With r²SCAN on r²SCAN+rVV10 geometries, we obtain for hexagonal 2H-MoTe2 (P63/mmc) with Mo sites 2% occupied by Ta (2.6×10²⁰ dopants/cm³) (neutral impurities arranged periodically in the bulk layered host, at the pure host's r2SCAN+rVV10 lattice constants) (remark: not checked against measurements) a change from spin-orbit coupling in the Fermi level's depth in the band (undoped host with as many holes in rigid bands) of -0.013 eV.

Calculations on the reaction CO* → C* + O* on Si-terminated NbSi2(10-12) precovered with 11.7 O per nm² (simulation cell of 1.53 nm² in the surface plane) with optB88-vdW//rev-vdW-DF2 (remark: the same calculation in rev-vdW-DF2 missed its lab check on clean surfaces' barriers; the layer has a lower arrangement that the search missed; the surface itself rearranges; may include a further rebuilding of the surface) yield an energy of the transition state less that on the clean surface, both relative to the gas of -0.60 eV.

Calculations on P replacing Se (P_Se) in zinc selenide ZnSe (net charge -1 per defect, number density 1 x 10^20/cm^3, scattering by free charge carriers excluded) with PBEsol (partly with r²SCAN force constants) + T-matrix and Boltzmann transport (remark: the same calculation in r2SCAN missed its lab check on dopants that give free carriers) yield a mean phonon-defect scattering rate from the mass change alone (0.5 THz) of 0.010 ns⁻¹, a mean phonon-defect scattering rate from the mass change alone (1 THz) of 0.19 ns⁻¹, a mean phonon-defect scattering rate from the mass change alone (1.5 THz) of 1.4 ns⁻¹, a mean phonon-defect scattering rate from the mass change alone (2 THz) of 7.1 ns⁻¹ and a mean phonon-defect scattering rate from the mass change alone (3 THz) of 12 ns⁻¹.

Calculations on W replacing In (W_In) in tetragonal ordered In0.5Al0.5P (No. 115) with HSE06 hybrid DFT (remark: spin-orbit coupling matters here, and is left out; less sure for a partly filled d or f shell) yield a transition level above valence band (+1/0) of 1.33 eV, a transition level below conduction band (+1/0) of 0.94 eV, a transition level above valence band (0/-1) of 1.92 eV and a transition level below conduction band (0/-1) of 0.34 eV.

With r²SCAN+rVV10, we obtain for the GaAs(110) surface carrying 0.7 adsorbed oxygen atoms per nm², with no adsorbates beforehand (lateral cell area of 1.35 nm²) (remark: a rebuilt layer, which a real surface needn't reach; from a provisional projection) a mean O-Ga ICOHP (added O bonded to 3 Ga) of -4.76 eV and a mean O-Ga bond order ICOBI (added O bonded to 3 Ga) of 0.59.

Calculations on Co substituting for Cu at the Σ5 (310)[001] symmetric tilt grain boundary in θ-CuAl2 (with 2.2 solute atoms per square nanometre) with LAK + Landauer transport (remark: the same calculation in r2SCAN missed its lab check on pure metals' clean boundaries; may include another fault beside the boundary; may not be converged) yield a specific resistance added to the clean boundary's of 0.126 fΩ m², a specific resistance of 0.650 fΩ m², a mean electron reflection probability of 37.1 % and a Landauer conductance per area of 0.5707 ×10¹⁵ S/m².

Calculations on Zr on Si's site next to interstitial O in alpha-quartz SiO2 (P3221) (charge -1, spin 1/2, about C1 symmetry, nucleus: Si with 4 O at 1.59 to 1.63 Å, 2.92 Å from the atom with the most spin) with PBEsol on HSE06 geometries (remark: the isotropic part lacks core polarization) yield an isotropic ²⁹Si hyperfine coupling a of 1.40 MHz and an axial ²⁹Si hyperfine coupling b (A∥ = a + 2b) of -0.43 MHz.

With rev-vdW-DF2, we obtain for an ordered monolayer of the sulfonic acid C4H10O3S (R-SO3H → RSO3* + H*, R = butyl, H* on a surface anion) on clean GaN(10-10) surface (3.04 molecules per square nanometre, with 1 in the computational cell) (remark: this kind of calculation missed its lab check; such changes were mostly too negative) a change in work function on coating (the step in the vacuum level, with no band bending) of -0.23 eV.

With r2SCAN meta-GGA, we obtain for an O atom (bonded to 4 Zn; 2.13 Å from the defect) at an O vacancy with one H 3.9 Å away (charge -1; as H on metal; the missing O was bonded to 4 Zn; the metals nearest to the vacant site are Zn at 1.6 Å, Zn at 1.8 Å, Zn at 1.9 Å, Zn at 2.1 Å and Zn at 2.9 Å) in amorphous ternary oxide containing gallium and zinc in a mole ratio of 1 to 2 (remark: such values missed their lab check; a learned potential made the glass; it may ionize in a larger cell; metals trap two of the electrons, and in HSE06 such forms are almost never as stable as charge +1) a quadrupole coupling C_Q of ¹⁷O of 0.38 MHz and a field-gradient asymmetry η of 0.45.

With r²SCAN+rVV10, we obtain for a Cl atom (bonded to Hf; one of 3 alike) of intact adsorbed HfCl4 on amorphous HfO2 with a surface fluorine density of 6.7 nm⁻² (0.84 nm⁻² coverage) (remark: one small patch, and a learned potential made the glass; the surface is metastable, as it has a lower form; a bond of the surface opens) a bond length Cl-Hf of 2.32 Å and a height above the adsorbate-free surface's top heavy atom of 2.3 Å.

With HSE06 hybrid DFT, we obtain for interstitial Br (Br_i) in aluminum arsenide AlAs (lowest-energy structure on the migration pathway) (remark: not checked against measurements) a lowest principal value of the elastic dipole (positive if it expands the crystal) (charge +1, Fermi level at the valence band top) of 6.0 eV, a middle principal value of the elastic dipole (positive if it expands the crystal) (charge +1, Fermi level at the valence band top) of 7.6 eV and a highest principal value of the elastic dipole (positive if it expands the crystal) (charge +1, Fermi level at the valence band top) of 23.2 eV.

Calculations on rhombohedral gallium oxide Ga2O3 (No. 167) (α-Al2O3 structure type, tensile axis ∥ [10-10], other σij = 0) with r2SCAN meta-GGA yield a true tensile stress (at 12.5% tensile strain) of 16.3 GPa.

Calculations on gaseous WCl5(SH) (name: pentachloro(sulfanyl)tungsten) with binary-encounter-Bethe (BEB) theory on G0W0 levels//ωB97X-D3(BJ) (remark: not checked against measurements) yield a peak total electron-impact ionization cross section of 26.4 Å² and an electron energy at the peak of the ionization cross section of 67 eV.

Calculations on the reaction Zn-O + H2 → Zn-H + H-O of one molecule with one Zn-O bond in amorphous ZnSnO3 (at one 1.99 Å bond picked as typical, with the attacked Zn bonded to 4 O, and the leaving O to 4 Zn at angles of 90°, 109° and 113° to the bond) with PBE0-D3(BJ) on r²SCAN+rVV10 geometries (remark: barely checked against measurements; a learned potential made the glass; other bonds change too; probably about 0.2 eV too low, to judge by coupled cluster on molecules; the search is unsure in glasses with a metal; reducing the cations instead may be far more favourable; includes the molecule's move from another atom, where it may react more easily; a higher saddle may lie on the way) yield an activation barrier (from the molecule's lowest state beside the bond) of 0.70 eV.

With ωB97M-V/SMD//B3LYP-D4 with no outer waters, we obtain for aqueous [Ce(CO3)(H2O)7]⁺ (capped square antiprismatic, doublet, ligand bound by 2 O; ligand, in any protonation state: carbonate) a lowest Wiberg bond order from Ce to the ligand's O of 0.42, a highest Wiberg bond order from Ce to the ligand's O of 0.45, a lowest Wiberg bond order from Ce to water of 0.25 and a highest Wiberg bond order from Ce to water of 0.28.

With r²SCAN+rVV10//rev-vdW-DF2, we obtain for the reaction Ni(tmeda)(C2H5)Cl* → Ni(tmeda)(C2H4)Cl* + H* on Al-terminated NiAl(100) (tmeda: tetramethylethylenediamine) (remark: the same calculation in rev-vdW-DF2 missed its lab check; a bond is so stretched that an adsorbate may be little more than its pieces; a pose with a barely broken bond is lower; the path may rise further; only an estimate, as no saddle converged) an activation barrier from the adsorbed reactant of 0.23 eV.